Computed values

initially bare α-quartz SiO2(0001), closed by siloxane bridges, then modified (added HF: 0.7 per nm²), recoil ejection of SiF from the surface, kick along the outward normal to the group SiF as a whole, which has 3 Si-O bonds to the surface and whose Si lies 1.52 Å below the highest atom, 1.44 nm² cell at 0 K, one trajectory after a recoil of 23.94 eV
functional: r2SCAN molecular dynamics
outward normal displacement Δz of SiF at 58.77 fs: 3.51 angstrom
outward normal displacement Δz of SiF at 71.03 fs: 4.01 angstrom
outward normal displacement Δz of SiF at 84.41 fs: 4.53 angstrom